First-principles data

the reaction H2* → 2 H* on Ni-terminated δ-Ni2Si(100) (axes b < a < c) precovered with 13.4 Si per nm² (lateral cell area: 1.05 nm²) was studied in rev-vdW-DF2 (remark: this method missed its lab check on clean surfaces' barriers; the surface itself rearranges), where its reverse activation barrier from the separately adsorbed products equals 2.01 eV.
the elementary step HCOOH* → HCOO* + H* on EtCp-covered Ru(10-15) (1.8 EtCp nm⁻²) (lateral cell area: 1.69 nm²) was studied in optB88-vdW//rev-vdW-DF2 (remark: the same calculation in rev-vdW-DF2 missed its lab check on clean surfaces' barriers), where its reverse activation barrier from the separately adsorbed products equals 1.79 eV.
the reaction SiCl* + H* → HCl* + Si* on Si-terminated tetragonal MoSi2(112) precovered with 14.5 O per nm² (lateral cell area: 1.24 nm²) was studied in optB88-vdW//rev-vdW-DF2 (remark: the same calculation in rev-vdW-DF2 missed its lab check on clean surfaces' barriers; the surface itself rearranges; the layer rearranges into a higher form than its reference, and a lower one may exist; the layer has a lower arrangement that the search missed; the barrier may be too high, as the path starts above the reactants' lowest state; may include a further rebuilding of the surface), where its reverse activation barrier from the separately adsorbed products equals 2.07 eV.
the dissociation of SiCl2* into SiCl* and Cl* on the Si-terminated Mo3Si(110) surface precovered with 14.8 Si atoms/nm² (lateral cell area: 1.35 nm²) was studied in optB88-vdW//rev-vdW-DF2 (remark: the same calculation in rev-vdW-DF2 missed its lab check on clean surfaces' barriers; the surface itself rearranges; the layer rearranges into a higher form than its reference, and a lower one may exist; the layer has a lower arrangement that the search missed), where its reverse activation barrier from the separately adsorbed products equals 0.72 eV.